| compound | symmetry | case | functional | remark | result |
|---|---|---|---|---|---|
| hafnium zirconium sulfide Hf5ZrS3 | R3 | - | HISS | - | density of states within about 0.2 eV of the Fermi level 0.203 states/eV per atom |
| intermetallic MnFe4Co4Ni | P4mm | +3% uniaxial strain parallel to [110] | r²SCAN | - | density of states within about 0.2 eV of the Fermi level 0.864 states/eV per atom; spin polarisation near the Fermi level -60.08 %; largest spin moment on one atom 3.145 μB |
| Cu3SbS4 | P-43m | -2% (110) biaxial strain | r²SCAN | - | density of states within about 0.2 eV of the Fermi level 0.144 states/eV per atom; energy relative to the unstrained cell -0.213 meV/atom; mean in-plane stress, positive in tension -0.739 GPa |
| WRh2Co | Cmcm | - | GGA-PBEsol | - | density of states within about 0.2 eV of the Fermi level 0.863 states/eV per atom |
| intermetallic LaCu3Al2 | P6/mmm | - | r²SCAN+rVV10 | doubtful | density of states within about 0.2 eV of the Fermi level 0.424 states/eV per atom |
| molybdenum vanadium silicide Mo2VSi2 | P4/mbm | -2.4% (001) biaxial strain | LDA | - | density of states within about 0.2 eV of the Fermi level 0.854 states/eV per atom |
| magnesium indium tin nitride MgIn2SnN4 | Pmm2 | - | GGA-PBEsol | - | density of states within about 0.2 eV of the Fermi level 0.036 states/eV per atom |
| PdCu3Au | Cm | at 8 GPa | GGA-PBEsol | - | density of states within about 0.2 eV of the Fermi level 0.317 states/eV per atom |
| intermetallic Fe5Pb | Cmmm | - | r²SCAN | - | density of states within about 0.2 eV of the Fermi level 0.629 states/eV per atom; spin polarisation near the Fermi level -49.00 %; largest spin moment on one atom 2.907 μB |
| iron iridium silicide Fe6IrSi | R-3m | - | WC | - | density of states within about 0.2 eV of the Fermi level 0.808 states/eV per atom; spin polarisation near the Fermi level -26.34 %; largest spin moment on one atom 2.513 μB |
| intermetallic WIr2Co | Amm2 | - | r²SCAN | - | density of states within about 0.2 eV of the Fermi level 0.451 states/eV per atom; spin polarisation near the Fermi level 16.44 %; largest spin moment on one atom 1.505 μB; energy relative to the Cmcm structure -31.55 meV/atom |
| Sr2ZnAg4Ga3 | P-4m2 | - | r²SCAN | - | density of states within about 0.2 eV of the Fermi level 0.503 states/eV per atom |
| Hf2CrN | P63/mmc | - | AM05 | not the ground state | density of states within about 0.2 eV of the Fermi level 0.676 states/eV per atom; spin polarisation near the Fermi level 10.88 %; largest spin moment on one atom 2.406 μB |
| Sc2C | P-3m1 | at 4 GPa | HISS | - | density of states within about 0.2 eV of the Fermi level 0.421 states/eV per atom; mean Fermi velocity 2.904 10⁵ m/s |
| Pt7Ge | Fm-3m | +2% uniaxial strain along [110] | AM05 | - | density of states within about 0.2 eV of the Fermi level 1.105 states/eV per atom |
| Ta2Nb7 | C2/m | - | r²SCAN | - | density of states within about 0.2 eV of the Fermi level 1.382 states/eV per atom |